First-principles data

1. CaIn2 (space group P63/mmc): r2SCAN meta-GGA density of states within about 0.2 eV of the Fermi level 0.124 states/eV per atom
2. HfTiNiSi3 (space group Amm2): mBEEF density of states within about 0.2 eV of the Fermi level 0.676 states/eV per atom
3. (100)-oriented LaPtAuSi₂ surface (space group P4/nmm), 12.9 Å thick film: HISS+SOC density of states within about 0.2 eV of the Fermi level 0.352 states/eV per atom
4. perovskite RbCuF₃ (space group I4/mcm): DFT (PBEsol) density of states within about 0.2 eV of the Fermi level 0.261 states/eV per atom
5. (100)-oriented ZrRuPdGa surface (space group I4̄m2), 4.2 Å thick film: r2SCAN meta-GGA density of states within about 0.2 eV of the Fermi level 0.622 states/eV per atom
6. UCuSb₂ (space group P4/nmm): HSE06 hybrid DFT density of states within about 0.2 eV of the Fermi level 0.370 states/eV per atom, spin polarisation near the Fermi level 51.52 %, largest spin moment on one atom 2.216 μB
7. TiV2C2 (space group Immm), (010) surface, 8.0 Å film: DFT-LDA density of states within about 0.2 eV of the Fermi level 0.586 states/eV per atom
8. (100)-oriented HfPtNiZn surface (space group I4̄m2), 5.9 Å thick film: r2SCAN meta-GGA density of states within about 0.2 eV of the Fermi level 0.684 states/eV per atom
9. LaPdSi (space group I41md), (110) surface, 12.0 Å film: r²SCAN+D3(BJ)-ATM density of states within about 0.2 eV of the Fermi level 0.489 states/eV per atom
10. Sr3Ni3Ga4 (space group R3m), (11-20) surface, 20.5 Å film: r²SCAN+rVV10 density of states within about 0.2 eV of the Fermi level 0.519 states/eV per atom
11. (110)-oriented Fe₄Rh₅Zn surface (space group P4/mmm), 4.2 Å thick film: DFT (PBEsol) density of states within about 0.2 eV of the Fermi level 0.893 states/eV per atom, spin polarisation near the Fermi level -18.84 %, largest spin moment on one atom 3.253 μB
12. L12 CrPt3 (space group Pm-3m), (311) surface, 3.5 Å film: HISS density of states within about 0.2 eV of the Fermi level 0.379 states/eV per atom, spin polarisation near the Fermi level 34.08 %
13. (100)-oriented AuAg₂In surface (space group I4̄m2), 8.3 Å thick film: MS1 (remark: doubtful) density of states within about 0.2 eV of the Fermi level 0.310 states/eV per atom
14. La2PdAl6 (space group P-3m1), (10-10) surface, 5.2 Å film: r²SCAN+SOC (remark: doubtful) density of states within about 0.2 eV of the Fermi level 0.512 states/eV per atom
15. (100)-oriented Sc₆CN₂ surface (space group C2/m), 13.7 Å thick film: DFT-LDA density of states within about 0.2 eV of the Fermi level 0.744 states/eV per atom
16. NbWGe4 (space group C2/m): optB86b-vdW density of states within about 0.2 eV of the Fermi level 0.296 states/eV per atom
17. Y₅Bi₄Te (space group I4/m): GAM density of states within about 0.2 eV of the Fermi level 0.246 states/eV per atom
18. LaCoAl (space group P21/c), (001) surface, 10.1 Å film: r²SCAN+rVV10 density of states within about 0.2 eV of the Fermi level 0.651 states/eV per atom
19. (101)-oriented SrCu₄Sn₂ surface (space group I4/mcm), 14.0 Å thick film: r²SCAN+SOC density of states within about 0.2 eV of the Fermi level 0.342 states/eV per atom
20. (100)-oriented CoAgAl₂ surface (space group I4̄m2), 9.1 Å thick film: r2SCAN meta-GGA (remark: doubtful) density of states within about 0.2 eV of the Fermi level 0.603 states/eV per atom
21. (101̄0)-oriented Sc₃RhPd₂Ga₃ surface (space group P6̄2m), 19.0 Å thick film: BEEF-vdW density of states within about 0.2 eV of the Fermi level 0.670 states/eV per atom
22. (010)-oriented PdNiGeSi surface (space group Pmc2₁), 17.8 Å thick film: r2SCAN meta-GGA density of states within about 0.2 eV of the Fermi level 0.409 states/eV per atom
23. Zr3Ti2Zn (space group P4/mmm), (110) surface, 6.4 Å film: EV93 (remark: doubtful) density of states within about 0.2 eV of the Fermi level 1.476 states/eV per atom
24. (001)-oriented Sc₂TaNbGe₂ surface (space group P4̄m2), 22.1 Å thick film: r2SCAN meta-GGA density of states within about 0.2 eV of the Fermi level 0.832 states/eV per atom